Computed values

The (Ga_Si + Hᵢ) complex in zinc blende SiGe [F-43m] (ordered compound, not a random alloy, M_tot(q = -1) = 1 μB, M_tot(q = -2) = 0 μB, q = -1 in a local, not global, energy minimum) was studied in HSE (remark: one charge is never the lowest (negative U); the pair isn't bound at some charges; depends on the cell's size; such values missed their lab check), where its Franck–Condon shift dFC in charge state -1, from the geometry of charge state -2 equals 0.10 eV, its Huang–Rhys factor in charge state -1, starting from the geometry of charge state -2 equals 5.7, its ħΩ (charge -1, -1/-2 configuration coordinate) equals 17 meV, its Franck–Condon shift dFC in charge state -2, from the geometry of charge state -1 equals 0.12 eV, its Huang–Rhys factor in charge state -2, starting from the geometry of charge state -1 equals 6.3 and its ħΩ (charge -2, -1/-2 configuration coordinate) equals 20 meV.
An O atom (neighbours Zn at 1.97 Å (which has 4 O), In at 2.10 Å (6 O), In at 2.19 Å (4 O), In at 2.42 Å (7 O); 3.58 Å from the defect) at an O vacancy (charge 0; the missing O was bonded to 3 In and 1 Ga; nearest metals In at 1.9 Å, In at 2.1 Å, In at 2.3 Å, Ga at 2.9 Å and Zn at 3.3 Å) in amorphous In-Ga-Zn oxide (In:Ga:Zn = 3:1:2) was studied in LAK on r2SCAN geometries (remark: such values missed their lab check; a learned potential made the glass), where its oxygen-17 quadrupolar coupling C_Q equals 2.13 MHz and its η (EFG) equals 0.51.
Within HSE, a Zn_Ga center in monoclinic gallium oxide (gallium site having 4 oxygen neighbours, mean distance 1.84 Å, excess of spin-up over spin-down worth 2 μB at charge +1 and 1 μB at charge 0, charge 0 relaxed to a metastable form) (remark: such energies were too low in their lab check) is found to have a vertical PL energy, conduction band electron captured by the defect at q = +1 of 2.20 eV.
Within rev-vdW-DF2, an ordered monolayer of the aminosilane C15H35NSi (O-H* + R-SiMe2(NMe2) → O-SiMe2R* + HNMe2, R = undecyl) on 4H-polytype SiC(0001) with every topmost Si atom bearing one OH (Γ = 2.04 molecules nm⁻², 1/cell) (remark: this kind of calculation missed its lab check; on the hexagonally stacked one of this polytype's two terraces; such tilts were far too large) is found to have a chain tilt with respect to the substrate normal of 64 °.
Within HSE, a vacancy of B beside O on N's site in free-standing monolayer h-BN (remark: such values missed their lab check) is found to have an E(0/-1) - E_VBM of 2.90 eV and a defect level ε(0/-1) with respect to the vacuum level of -3.67 eV.
An O atom (bonded to 3 Ga; 3.68 Å from the defect) at interstitial H (charge -1; as a hydroxyl; nearest metals Ga at 2.3 Å, Ga at 2.4 Å, Ga at 2.6 Å, Ga at 2.7 Å and Zn at 3.1 Å) in non-crystalline Ga-Zn oxide of metal composition Ga:Zn = 5:1 was studied in r²SCAN (remark: such values missed their lab check; a learned potential made the glass; metals trap two of the electrons), where its oxygen-17 quadrupolar coupling C_Q equals 5.68 MHz and its η (EFG) equals 0.38.
an individual Cu atom on the (0001) surface of Zn was studied in GGA-PBEsol (remark: the same calculation in r2SCAN+rVV10 missed its lab check on metal adatoms), where its adsorption energy relative to the free atom (negative = bound) equals -2.300 eV.
Within LAK on r2SCAN geometries, a Zn atom (bonded to 4 O; 3.62 Å from the defect) at an O vacancy holding two H (charge 0; as two H on metals; the missing O was bonded to 3 In and 1 Zn; nearest metals In at 2.0 Å, Zn at 2.1 Å, In at 2.2 Å, In at 2.3 Å and Zn at 3.6 Å) in amorphous 2:1:2 indium-gallium-zinc oxide (remark: such values missed their lab check; a learned potential made the glass) is found to have a ⁶⁷Zn quadrupolar coupling constant C_Q of -16.9 MHz.
H interstitial near the HfSiO₄–Si(001) interface (0.1 Å into the Si from interface 1, the upper (001) face of Si against HfSiO4, bonded to 1 O at charge +1, bonded to 1 Si at charge -1) was studied in HISS (remark: one site in one model; includes a wider rearrangement of the stack; not converged with the cell's size; its depth differs with its charge; the same calculation in HSE06 missed its lab check), where its +1/-1 trap level above the silicon valence band edge equals 1.35 eV.
A Re_Ti center in antiferrodistortive strontium titanate (charge +2, spin 1/2, about C1 symmetry, nucleus: O with 1 Re at 1.85 Å, 1 Ti at 2.16 Å and 2 Sr at 2.71 to 2.75 Å, 1.85 Å from the atom with the most spin) was studied in DD-PBE0 on HSE06 geometries (remark: some of the distortion may be the host's own), where its Fermi contact hyperfine coupling a_iso of ¹⁷O equals 1.46 MHz, its A_dip(¹⁷O) (A∥ = A_iso + 2A_dip) equals -1.62 MHz, its eQV_zz/h at the ¹⁷O nucleus equals -0.87 MHz and its N↑ − N↓ in the atom's Voronoi cell equals -0.014 electrons.
Within rev-vdW-DF2, one niobium atom substituting for nickel in the uppermost plane of the nickel-terminated (100) face of delta-Ni₂Si (unit cell with b < a < c) is found to have a signed vertical distance of Nb above the clean slab's top atoms of 0.34 Å, a shift of Nb from its lattice site of 0.34 Å, a d_min(Nb–Si) of 2.52 Å, a d_min(Nb–Ni) of 2.61 Å, a q_Bader(Nb) of 0.85 e and a maximum relaxation distance of any host atom of 0.22 Å.
Within GGA-PBEsol, the band of the rock of BH2 bonded to B (mixed with the wag of H bonded to two B; one mode per cell) at the reacting site after the step Si-H* + B2H6 → Si-B2H5* + H2 on dimerized Si(100) slab (2×1 reconstruction, one terminal H per dimer atom) (cell area 1.2 nm²) (remark: the product may have lower forms) is found to have a harmonic frequency of 830 cm-1.
Within harmonic transition-state theory on RPBE//rev-vdW-DF2, the reaction Ru(C6H6)(chd)* → Ru(C6H6)* + chd* on Al-terminated RuAl(100) precovered with 1.9 CH3CH(CH2)CH3 per nm² (1.61 nm² cell, chd: 1,3-cyclohexadiene) (remark: no saddle, and the path may rise further; may be too fast, as any rise to the separated fragments isn't counted) is found to have a log10(sr) at 300 °C, with sr the reactive sticking coefficient without blocking by the layer of -42.6.
The (Al_Si + N_O) complex in sinoite (disilicon dinitride oxide) (charge 0, spin 1, about C1 symmetry, nucleus: N with 3 Si at 1.69 to 1.74 Å, 2.74 Å from the atom with the most spin) was studied in PBEsol on HSE06 geometries, where its ¹⁴N isotropic hyperfine coupling constant equals 0.41 MHz, its nitrogen-14 anisotropic hyperfine parameter (A∥ − a)/2 equals 1.75 MHz, its ¹⁴N nuclear quadrupole coupling constant equals -1.60 MHz and its N↑ − N↓ in the atom's Voronoi cell equals 0.063 electrons.
A surface Zr atom (bonded to 6 O, and to O of the adsorbate; 1.3 Å below the adsorbate-free surface's top heavy atom) beside intact adsorbed H2O on clean monoclinic ZrO₂(-111) surface (coverage 0.75 × 10¹⁴ cm⁻²) was studied in r2SCAN ΔSCF on r2SCAN+rVV10 geometries (remark: its lab check passed, but had no case like this; its calibration, in a metal, may not carry over; at best metastable, as a reacted form is lower; less sure for a transition metal in a compound), where its BE(Zr 3d5/2) relative to E_vac of the surface prior to adsorption (single-line experimental calibration) equals 186.81 eV.
Within r2SCAN-D4//ωB97X-D3(BJ), the gas-phase dissociative ionization e⁻ + ScCl2(NHtBu) → ScCl(NHtBu)⁺ + Cl + 2 e⁻ (remark: not checked against measurements) is found to have a thermochemical onset at 0 K of 11.07 eV.